Calculated properties

Within DFT (r2SCAN), an In_{Ge}-P_{Ge} pair in germanium (Ge) (at the measured lattice, charge 0, C3v symmetry) is found to have a mean distance from P to 3 Ge neighbours (for the defect's P, 64-site cell, one k-point) of 2.390 Å and a net spin moment of 0 μB.